1. BaTaSe$_3$ (P6$_3$/mmc): LDA mean density of states in a window of roughly ±0.4 eV centred on E$_F$ 0.392 states/eV per atom
2. W$_3$CrCN$_3$ (P3m1): PBEsol+DMFT maximum long-time d-shell magnetic moment in the paramagnetic phase 0.517 Bohr magnetons, largest instantaneous d-electron local moment 2.045 Bohr magnetons
3. Fe$_2$Pt$_2$Ni$_5$ (100) surface (C2/m), 12.0 Å film: r2SCAN work function Φ 4.77 eV
4. PtTe (R$\bar{3}$m), W on the Pt site, 1 in 14: LDA mean density of states in a window of roughly ±0.4 eV centred on E$_F$ 0.463 states/eV per atom
5. Sr$_2$P (11$\bar{2}$0) surface (R$\bar{3}$m), 8.9 Å film: PBEsol work function Φ 2.53 eV
6. Zr$_3$Fe$_2$Cu, film, in (110) orientation,, about 9 Å thick: r2SCAN mean density of states in a window of roughly ±0.2 eV centred on E$_F$ 0.758 states/eV per atom
7. Co$_2$AlSi, film, in (110) orientation,, about 8 Å thick (on the ordered crystal's own axes), with In for the outermost Al: PBEsol mean density of states in a window of roughly ±0.2 eV centred on E$_F$ 0.710 states/eV per atom, largest on-site spin moment 0.388 Bohr magnetons
8. YCu$_2$As$_2$ (P$\bar{3}$m1), neutral missing As atom, 30-atom cell: HSE06 mean density of states in a window of roughly ±0.4 eV centred on E$_F$ 0.265 states/eV per atom
9. KNa$_2$P (110) surface (Fm$\bar{3}$m), 12.7 Å film: HSE12s electron affinity 2.35 eV
10. Ti2In5 (P4/mbm), Ta substituting for Ti, 1 in 8: PBEsol substitution energy E$_{sub}$ 0.76 eV
11. Mo4Cr (I4/m): LDA mean density of states in a window of roughly ±0.4 eV centred on E$_F$ 0.735 states/eV per atom
12. Ca$_2$GaSi (010) surface (Amm2), 8.8 Å film: vdW-DF-cx mean density of states in a window of roughly ±0.2 eV centred on E$_F$ 0.416 states/eV per atom
13. RbK₃Na₂As₂ (P3m1): HSE06 calculated lowest direct band-gap energy E$_{dir}$ 0.684 eV
14. Ti$_3$Te$_5$ (P$\bar{1}$), neutral missing Ti atom (site 3 of 4), 32-atom cell, Te-rich: PET-OMAD-S (machine-learned potential) defect formation energy 0.48 eV
15. La3RhPt2Sn3 (P31m), neutral Sn vacancy, 27-atom cell: HISS mean density of states in a window of roughly ±0.4 eV centred on E$_F$ 0.354 states/eV per atom
16. Sr6IrRh (Amm2), neutral Sr vacancy (site 4 of 4), 24-atom cell, from the pure elements: r2SCAN defect formation energy 1.31 eV
17. TiRu5Al4 (P4/mmm), (110) surface, 6.4 Å film: r2SCAN work function Φ 4.71 eV
18. Hg3Zn2SeTe4 (Imm2), (010) surface, 8.9 Å film: PBEsol ionisation energy 4.92 eV
19. Os$_2$B$_3$ (10$\bar{1}$0) surface (P6$_3$/mmc), 7.6 Å film: PBEsol surface formation energy 2.90 J m-2
20. In$_2$Cu$_2$Sn (C2/c): r2SCAN formation energy per atom 0.05 eV/atom
21. CsO$_3$Br (R3m): HSE06 calculated lowest direct band-gap energy E$_{dir}$ 5.928 eV
22. Ta$_2$WRu$_9$ (P4/mmm), neutral Ta antisite on the W site, 48-atom cell, from the pure elements: GAM (remark: doubtful: it includes the strain energy of another functional's geometry) defect formation energy -0.57 eV
23. Ga2Te3 (I41md), As substituting for Te (2-fold site), 1 in 18: PBE0 calculated largest spacing between adjacent energy levels near the Fermi level 1.477 eV, calculated ε(lowest unoccupied) − ε(highest occupied) 1.477 eV, total spin magnetic moment of the cell 1 Bohr magnetons, largest on-site spin moment 0.456 Bohr magnetons [expt.: undoped Ga2Te3 (F-43m): band gap = 1.3 eV]
24. TaNb$_2$W$_3$ (110) surface (P4/mmm), 9.1 Å film: LDA mean density of states in a window of roughly ±0.2 eV centred on E$_F$ 0.807 states/eV per atom
25. Cs$_2$HOCl (010) surface (P2$_1$/m), 9.3 Å film: r2SCAN surface formation energy 0.20 J m-2
26. Ba$_2$PtAuAl$_4$, film, in (010) orientation,, about 8 Å thick (on the ordered crystal's own axes), with Sn for the outermost Al: HISS+SOC calculated band gap 0.00 eV
27. Lu$_2$ZrTiO$_7$ (Imma): r2SCAN formation energy per atom -3.70 eV/atom
28. NaBiHf$_2$O$_6$ (C2/m): r2SCAN lattice constant a 11.16 Å, lattice parameter b 5.713 Å, cell length c 5.612 Å
29. TlMnVBr$_6$ (P312), neutral interstitial H, 27-atom cell, from the pure elements: r²SCAN+rVV10 (remark: doubtful: it includes the strain energy of another functional's geometry) defect formation energy 0.23 eV
30. gamma-PdCl$_2$ (P2$_1$/c), isolated sheet, 2 layers: rev-vdW-DF2 calculated lowest direct band-gap energy E$_{dir}$ 0.826 eV
31. FePd$_3$ (R$\bar{3}$m): MS-PBEl magnetic moment 1.01 μB/atom [expt.: FePd3 (phase not stated): saturation moment per atom = 1.09 μB (atomically ordered, extrapolated to 0 K and infinite field, magnetic induction)]
32. pyrite-type PbO$_2$ (001) surface (Pa$\bar{3}$), 10.8 Å film: HSE06 (remark: doubtful: it includes the strain energy of another functional's geometry) surface formation energy 1.00 J m-2